First-principles data

MgVO2 (#227) by r2SCAN + spin-orbit coupling => magnetocrystalline anisotropy K 0.067 MJ/m³, magnetocrystalline energy 0.016 meV per magnetic atom
Zr6MnGe2 (#189) by r2SCAN + spin-orbit coupling => magnetocrystalline anisotropy K -0.076 MJ/m³, magnetocrystalline energy -0.086 meV per magnetic atom
YTiCo11 (Imm2) by r2SCAN + spin-orbit coupling => magnetocrystalline anisotropy K 0.66 MJ/m³, magnetocrystalline energy 0.061 meV per magnetic atom, magnetic anisotropy field HK 1.3 T, hardness parameter κ 0.72, upper bound on (BH)_max 315 kJ/m³ [experiment: YTiCo11 (ThMn12 type, I4/mmm): magnetic anisotropy constant = -0.47 MJ/m³]
AlTiV2O6 (#146) by r2SCAN + spin-orbit coupling => magnetocrystalline anisotropy K -0.25 MJ/m³, magnetocrystalline energy -0.078 meV per magnetic atom
Ti2TaCo3 (#74) by r2SCAN + spin-orbit coupling => magnetocrystalline anisotropy K 0.34 MJ/m³, magnetocrystalline energy 0.059 meV per magnetic atom
Sc2Ni9Al (P4/mmm) by r2SCAN + spin-orbit coupling => magnetocrystalline anisotropy K 0.057 MJ/m³, magnetocrystalline energy 0.0056 meV per magnetic atom
BaEuAg2Te2F2 (P4mm) by r2SCAN + spin-orbit coupling => magnetocrystalline anisotropy K -0.43 MJ/m³, magnetocrystalline energy -0.51 meV per magnetic atom
MnCo2Zn (P4/mmm) by r2SCAN + spin-orbit coupling => magnetocrystalline anisotropy K -0.52 MJ/m³, magnetocrystalline energy -0.050 meV per magnetic atom